Calculated properties

Q: What does HSE06 hybrid DFT give for a Mn_Co center in L10 CoPt (x_Mn = 25%) (remark: doubtful: the cell isn't fully relaxed)?
A: The density of states within about 0.4 eV of the Fermi energy is 0.380 states/eV per atom, the near-EF spin polarization is -46.12 %, the total magnetic moment per cell is 12.45 μ_B and the maximum site-projected spin moment is 4.321 μ_B.

Task: estimate the DFT (PBEsol) result for tetragonal ZrFe4Ge2 [P4_2/mnm, tetragonal].
Answer: density of states within about 0.4 eV of the Fermi energy 0.931 states/eV per atom, near-EF spin polarization -0.05 %, shear modulus (VRH average) 91.91 GPa, E_VRH 238.9 GPa, single-crystal elastic constant C11 267.8 GPa and single-crystal elastic constant C12 167.2 GPa

Q: What does optB88-vdW give for a Mn_Cu center in orthorhombic Hf4Ir3Cu [Pmm2, orthorhombic] (1 in every 4 substituted)?
A: The density of states within about 0.4 eV of the Fermi energy is 0.673 states/eV per atom.

Task: estimate the AM05 result for tetragonal YPd5Al [P4/mmm, tetragonal].
Answer: density of states within about 0.4 eV of the Fermi energy 0.392 states/eV per atom

Q: What does mBEEF give for a neutral Al_Ir center in tetragonal IrCoNi2Al4 [I4mm, tetragonal] (32 atoms per supercell)?
A: The density of states within about 0.4 eV of the Fermi energy is 0.458 states/eV per atom.

Q: What does HSE06 hybrid DFT give for Mo substituting for Pt in L11 PtCu [R-3m] (1 in 16)?
A: The density of states within about 0.4 eV of the Fermi energy is 0.375 states/eV per atom.

Q: What does DFT-LDA give for cubic Y6In2CO [Fm-3m, cubic]?
A: The density of states within about 0.4 eV of the Fermi energy is 0.412 states/eV per atom.

Task: estimate the r²SCAN+rVV10+SOC result for a neutral Mo_Ag center in orthorhombic NbMo5PtAg [Pmm2, orthorhombic] (32 atoms per supercell).
Answer: density of states within about 0.4 eV of the Fermi energy 0.879 states/eV per atom

Task: estimate the HSEsol result for orthorhombic Ti2Cu3Al3 [Pmmm, orthorhombic].
Answer: density of states within about 0.4 eV of the Fermi energy 0.538 states/eV per atom

Q: What does r²SCAN+rVV10 give for a neutral V_Fe center in tetragonal Mn2FeInN [P4/mmm, tetragonal] (30 atoms per supercell)?
A: The density of states within about 0.4 eV of the Fermi energy is 0.544 states/eV per atom, the near-EF spin polarization is -38.66 %, the total magnetic moment per cell is 51.73 μ_B and the maximum site-projected spin moment is 3.353 μ_B.

Task: estimate the vdW-DF-cx result for monoclinic WCu4 [Pm, monoclinic].
Answer: density of states within about 0.4 eV of the Fermi energy 0.585 states/eV per atom

Q: What does HSE06 hybrid DFT give for a neutral Y_i center in tetragonal Y4SnBi2 [I-42d, tetragonal] (28 atoms per supercell)?
A: The density of states within about 0.4 eV of the Fermi energy is 0.738 states/eV per atom.

Q: What does r2SCAN meta-GGA give for Li2RhGa [F-43m]?
A: The density of states within about 0.4 eV of the Fermi energy is 0.300 states/eV per atom.

Q: What does r²SCAN+SOC give for an Al_Zn center (next to 12 Zn) in cubic PdZn7 [Fm-3m, cubic] (1 in every 28 substituted)?
A: The density of states within about 0.4 eV of the Fermi energy is 0.264 states/eV per atom.

Task: estimate the GAM result for In3AlN2As2 [Pm].
Answer: density of states within about 0.4 eV of the Fermi energy 0.110 states/eV per atom

Task: estimate the DFT (PBEsol) result for Ta3NbB4 [Pm-3m].
Answer: density of states within about 0.4 eV of the Fermi energy 0.205 states/eV per atom, shear modulus (VRH average) 172.3 GPa, E_VRH 424.7 GPa, ΔE_mix vs. Fm-3m TaB and Fm-3m NbB -1.325 meV/atom, isotropic Poisson ratio (VRH) 0.232 and longitudinal wave speed cL in a polycrystal 6.458 km s⁻¹

Task: estimate the HSE06 hybrid DFT result for a neutral Zr_i center in cubic ZrBi [P2_13, cubic] (32 atoms per supercell).
Answer: density of states within about 0.4 eV of the Fermi energy 0.447 states/eV per atom

Q: What does r2SCAN meta-GGA give for KNa2 [P63/mmc]?
A: The density of states within about 0.4 eV of the Fermi energy is 0.543 states/eV per atom.

Q: What does DFT (PBEsol) give for a neutral In interstitial in Mg6In8Ga [R-3] (30-atom cell)?
A: The density of states within about 0.4 eV of the Fermi energy is 0.405 states/eV per atom.

Task: estimate the HISS result for an In_Sn center in cubic Ti2NbSn [Fm-3m, cubic] (1 in every 8 substituted).
Answer: density of states within about 0.4 eV of the Fermi energy 0.595 states/eV per atom

Q: What does HSEsol give for tetragonal Hf3Cu [P4/mmm, tetragonal]?
A: The density of states within about 0.4 eV of the Fermi energy is 0.678 states/eV per atom.

Q: What does HSE06 hybrid DFT give for a Hg_In center (site 2 of 3) in orthorhombic Sr2RhPd3In4 [C222, orthorhombic] (1 in every 12 substituted)?
A: The density of states within about 0.4 eV of the Fermi energy is 0.410 states/eV per atom.

Q: What does HSE06 hybrid DFT give for tetragonal Sr2PtNi3Ge4 [P-4m2, tetragonal]?
A: The density of states within about 0.4 eV of the Fermi energy is 0.403 states/eV per atom.

Q: What does r2SCAN meta-GGA give for a neutral V_Te center in tetragonal YAsTe [P4/nmm, tetragonal] (48 atoms per supercell)?
A: The density of states within about 0.4 eV of the Fermi energy is 0.220 states/eV per atom.